DFT results

## Sr₂HfAlO₆ in Fm3̄m, neutral vacant Hf site, relative to the pure elements, supercell of 40 atoms
hybrid DFT (HSE06) results
remark: doubtful: it includes the strain energy of another functional's geometry
E_f: 20.47 eV

## LiTcF₆ in Fm3̄m, neutral Li antisite on the Tc site, relative to the pure elements, supercell of 32 atoms
DFT (PBEsol) results
E_f: 7.77 eV

## CaPdIn5 in P4/mmm, neutral N interstitial, 28-atom cell, from the pure elements
DFT (r2SCAN) results
remark: doubtful
E_f: 0.60 eV

## Ba5Al5P in P-6m2, neutral P-on-Al antisite (6-fold site), 44-atom cell, from the pure elements
MS-PBEl results
remark: doubtful: it includes the strain energy of another functional's geometry
E_f: -0.29 eV

## ZrTiN in C2/m, neutral N self-interstitial, relative to the pure elements, supercell of 36 atoms
vdW-DF2 results
remark: doubtful: it includes the strain energy of another functional's geometry
E_f: -3.71 eV

## Cd₂Zn₃SSe₄ in R3m, neutral vacant Zn site (site 1 of 3), relative to the pure elements, supercell of 30 atoms
r²SCAN+D3(BJ) results
remark: doubtful: it includes the strain energy of another functional's geometry
E_f: 3.82 eV

## Sc2CuGa2 in P4/mbm, neutral Ga-on-Sc antisite, 30-atom cell, from the pure elements
PET-MAD-S 1.6 (machine-learned potential) results
E_f: 1.52 eV

## ZrRh8Sb2 in Immm, neutral Zr interstitial, 33-atom cell, from the pure elements
PET-OMat-S (machine-learned potential) results
E_f: -2.82 eV

## Ca₂Ir₂GeSi in P4mm, neutral vacant Si site, relative to the pure elements, supercell of 24 atoms
hybrid DFT (HSE06) results
remark: doubtful: it includes the strain energy of another functional's geometry
E_f: 3.33 eV

## Mo₃Co₂N in P4₁32, neutral vacant Mo site, relative to the pure elements, supercell of 24 atoms
PET-OMat-S (machine-learned potential) results
E_f: 2.02 eV

## Hf₃ZrNb₂N₆ in P6̄m2, neutral vacant N site (next to 3 Hf and 3 Nb), relative to the pure elements, supercell of 48 atoms
r²SCAN+SOC results
E_f: 3.12 eV

## BeCdHgS₃ in P3m1, neutral vacant Hg site, relative to the pure elements, supercell of 24 atoms
DFT (r2SCAN) results
remark: doubtful
E_f: 2.20 eV

## MgCdZnO₃ in P4̄m2, neutral Zn antisite on the Mg site, relative to the pure elements, supercell of 48 atoms
DFT (PBEsol) results
E_f: 2.37 eV

## PdSe₆Br₂ in P1̄, neutral vacant Se site (site 3 of 3), relative to the pure elements, supercell of 27 atoms
r²SCAN+D3(BJ) results
E_f: 0.78 eV

## Hg3Zn5S3Se5 in P3m1, neutral Se-on-Zn antisite (site 4 of 5), 48-atom cell, from the pure elements
r²SCAN+D4 results
E_f: 3.23 eV

## Ba₃SrMg₈ in R3m, neutral vacant Sr site, relative to the pure elements, supercell of 48 atoms
MACE-MPA-0 (machine-learned potential) results
E_f: 1.40 eV

## Sr₂RuPt₃Ge₄ in P4̄m2, neutral vacant Pt site (5-fold site), relative to the pure elements, supercell of 30 atoms
DFT (PBEsol) results
E_f: 1.85 eV

## BaMg₆Ga₄ in P6̄m2, neutral vacant Ga site (9-fold site), relative to the pure elements, supercell of 33 atoms
DFT (r2SCAN) results
E_f: 1.66 eV

## Zr₃Co₂PdAl₃ in P31m, neutral vacant Al site, relative to the pure elements, supercell of 27 atoms
PET-OMAD-S (machine-learned potential) results
E_f: 2.29 eV

## In2Ga2S5Se in C2, neutral S vacancy (site 1 of 3), 30-atom cell, from the pure elements
optB88-vdW results
remark: doubtful: it includes the strain energy of another functional's geometry
E_f: 1.12 eV

## CaLaCuSSe₂ in Cmcm, neutral vacant La site, relative to the pure elements, supercell of 36 atoms
DFT (r2SCAN) results
E_f: 7.80 eV

## Ta₃Nb in P4/mmm, neutral vacant Ta site (next to 8 Ta), 32-atom cell, Ta-rich growth conditions
DFT (PBEsol) results
E_f: 3.10 eV

## In₃Ga₃AlAs₇ in P1, neutral As antisite on the In site (site 2 of 3), relative to the pure elements, supercell of 28 atoms
DFT (PBEsol) results
E_f: 1.58 eV

## MgY₂HfO₆ in R3, neutral vacant Y site (site 2 of 2), relative to the pure elements, supercell of 40 atoms
hybrid DFT (HSE06) results
remark: doubtful: it includes the strain energy of another functional's geometry
E_f: 13.52 eV

## rhombohedral GST427, neutral vacant Te site (site 2 of 4), relative to the pure elements, supercell of 52 atoms
r²SCAN+rVV10 results
E_f: 1.63 eV

## In₄Ga₂PAs₅ in P1, neutral vacant In site (site 1 of 4), relative to the pure elements, supercell of 36 atoms
PET-MAD-S 1.6 (machine-learned potential) results
E_f: 3.57 eV

## ilmenite-type sodium manganese trichloride, neutral Cl self-interstitial, relative to the pure elements, supercell of 30 atoms
r²SCAN+rVV10 results
E_f: 0.68 eV

## In₃Ga₃AlSb₇ in P1, neutral Al self-interstitial, relative to the pure elements, supercell of 28 atoms
hybrid DFT (HSE06) results
remark: doubtful
E_f: 2.37 eV

## BaPdP in P6̄m2, neutral vacant Pd site, relative to the pure elements, supercell of 24 atoms
SevenNet-l3i5 (machine-learned potential) results
E_f: 1.21 eV

## CuCrGeS₄ in C2/m, neutral vacant Ge site, relative to the pure elements, supercell of 28 atoms
DFT (LDA) results
remark: doubtful: it includes the strain energy of another functional's geometry
E_f: 3.18 eV

## LaPtSi₂ in Cmcm, neutral vacant La site, relative to the pure elements, supercell of 32 atoms
PET-OMAD-S (machine-learned potential) results
E_f: 4.07 eV

## PtNi₂Ag₃O₆ in C2/m, neutral Ni antisite on the Ag site (site 1 of 2), relative to the pure elements, supercell of 36 atoms
DFT (r2SCAN) results
remark: doubtful
E_f: -0.19 eV